DFT results

## rhombohedral intermetallic Ta6Mo(10-10) surface (R-3, rhombohedral), thickness t = 10.5 Å
GGA-PBEsol results
E_surf: 2.91 J m-2

## ZrSHBr (R3m)
r²SCAN+D3(BJ) results
lattice parameter a: 3.545 Å
lattice parameter c: 19.77 Å
crystallographic density Dx: 4.728 g cm⁻³
mean nearest-neighbor separation: 2.354 Å
mean separation ⟨d⟩ between sulfur and its 6 closest neighbors: 2.615 Å

## Tl2MnSnTe4 (I-42m), (100) surface, 8.4 Å film
GGA-PBEsol results
remark: not the ground state
ionization potential: 5.04 eV

## orthorhombic BaCaZnSe3 (barium calcium zinc selenide) (Cmcm, orthorhombic), neutral missing Ba atom (v_Ba), supercell of 36 atoms
HSE results
calculated energy of the lowest unoccupied state relative to the highest occupied state: 0.000 eV

## tetragonal ordered Cd0.75Hg0.25S (P-4m2, tetragonal), Sb at the S position (Sb_S) (next to 4 Cd), on 1 of 16 sublattice sites
HSE results
remark: doubtful
calculated widest DOS gap near the Fermi level EF: 0.343 eV
cell spin magnetic moment: 1 μB
maximum spin magnetic moment on a single atom: 0.432 μB

## trigonal Ta2N (ditantalum nitride) (P-31m, trigonal), (10-11)-oriented surface, thickness t = 13.4 Å
r²SCAN+SOC results
electronic DOS in a window of about ±0.2 eV centered on the Fermi energy: 0.470 states/eV per atom

## monoclinic HgSeTe2Zn2 (Pm, monoclinic), Cd at the Zn position (Cd_Zn) (site 4 of 4), with 6.25% cadmium
r²SCANh results
remark: doubtful: the k-mesh, or the interpolation on it, may be too coarse
calculated widest DOS gap near the Fermi level EF: 1.034 eV
calculated energy of the lowest unoccupied state relative to the highest occupied state: 1.034 eV

## monoclinic Ga2SSeTe(010) surface (Cm, monoclinic), thickness t = 7.8 Å
r²SCAN+D3(BJ)-ATM+SOC results
calculated bandgap energy: 2.09 eV

## monoclinic Al4As3InSb2 (Cm, monoclinic), neutral In antisite on the As site (In_As) (site 2 of 3), supercell of 30 atoms
sX-LDA results
maximum spin magnetic moment on a single atom: 0.333 μB

## trigonal ordered Hf0.5Ti1.5Al (P-3m1, trigonal), Zr at the Ti position (Zr_Ti) (14-fold site), with 5.56% zirconium
r²SCAN results
lattice parameter a: 4.612 Å
lattice parameter c: 5.684 Å
doped-site bond distance d_avg, averaged over the 14 nearest neighbours: 3.004 Å
per-atom volume change ΔV/V0: 1.010 %

## triclinic Pt4S3Se3Te2 (P1, triclinic), vanadium at the Pt position (next to 5 S and 1 Se), on 1 of 8 sublattice sites
sX-LDA results
cell spin magnetic moment: 2.616 μB
maximum spin magnetic moment on a single atom: 2.615 μB

## orthorhombic BeZnMg6S8 (beryllium zinc magnesium sulfide) (Amm2, orthorhombic)
PET-OMat-S+D3(BJ) (machine-learned potential) results
enthalpy of formation: -1.35 eV atom⁻¹

## monoclinic HfTe3 (hafnium tritelluride) (P21/m, monoclinic), I at the Te position (I_Te) (site 1 of 3), on 1 of 24 sublattice sites
rev-vdW-DF2 results
electronic DOS in a window of about ±0.4 eV centered on the Fermi energy: 0.304 states/eV per atom

## intermetallic NbIr, thin (101)-oriented layer, approximately 9 Å thick, with V on the outermost Nb sites
HSE results
net magnetic moment μ: 0.46 μB/atom

## cubic intermetallic CaYAgAl (F-43m, cubic), neutral Al antisite on the Ag site (Al_Ag), supercell of 32 atoms
r²SCAN results
electronic DOS in a window of about ±0.4 eV centered on the Fermi energy: 0.485 states/eV per atom

## orthorhombic BeCdSe2 (beryllium cadmium selenide) (Pna21, orthorhombic), (100)-oriented surface, thickness t = 16.8 Å
GGA-PBEsol results
CBM depth below vacuum: 3.92 eV